formula & symmetry & theory & lowest Γ-point phonon frequency excluding acoustic modes (imaginary reported as negative) [cm⁻¹] & ρab (phonon-limited, 300 K) [uOhm cm] & phonon resistivity ρph parallel to c at T = 300 K [uOhm cm] & λe-ph & electronic mean free path at T = 300 K [nm] \\
\hline
Y2Pt3Si & No. 166 & PBEsol & 66.24 & 29.76 & 10.49 & 0.313 & 8.853 \\